a shorted capacitor of tetragonal (P4mm) PbZr0.5Ti0.5O3 (001) between VN(001) electrodes, 17 cation planes thick, ending in (Zr,Ti)O2, ordered alloy, rock-salt VN strained to fit the film, abrupt single-domain model
functional: PBEsol on r2SCAN+rVV10 geometries
remark: the same calculation in r2SCAN+rVV10 missed its lab check; sensitive to spin; carriers spilled into the film in r2SCAN+rVV10, so barriers and fields reflect a pinned band edge, not the interface; includes any change in the interface's bonding
change in the electron barrier on polarization switching (pointing away from the electrode minus toward it): 0.66 eV

thermal AB-cycle ALD of CoSi2 (A = Co2(CO)8, B = SiH3N(CH3)2) on Co/Si-terminated CoSi2(110), doses: 10 Pa for 2 s then 100 Pa for 10 s, with 5 s purges
functional: a mean-field microkinetic model on RPBE//rev-vdW-DF2 (worse than guessing on published processes)
remark: this model missed its lab check; growth from the precursor alone may be false; the model has no sink for the precursor's carbon, so any that stays limits growth; saturation is unsure, as dense layers rebuild the surface; unlimited, CVD-like growth from an endless supply of gas, with solid C favoured; not yet steady
net Co growth per cycle (400 °C): 0.27 atoms/nm²
net Si growth per cycle (400 °C): 0.54 atoms/nm²